Simulation summary

| formula | symmetry | theory | bulk modulus B [GPa] |
|---|---|---|---|
| CuC2N4H3 | P21/c | r²SCAN+rVV10 | 37 |